A Zn atom (neighbours O at 1.85, 1.90 and 1.94 Å; nearest metal Ga at 2.99 Å; 2.65 Å from the defect) at interstitial H (charge +1; as a hydroxyl; nearest metals Ga at 2.4 Å, Zn at 2.5 Å, Zn at 2.7 Å, Zn at 2.7 Å and Zn at 3.2 Å) in low-density amorphous structure of InGaZnO4 at 4.75 grams per cubic centimetre was studied in r2SCAN ΔSCF (remark: not checked against measurements; a learned potential made the glass; without the cell's charged background, about 0.2 eV higher per unit of positive charge), where its Zn 2p BE shift vs. mean Zn BE of the defect-free film equals 0.91 eV.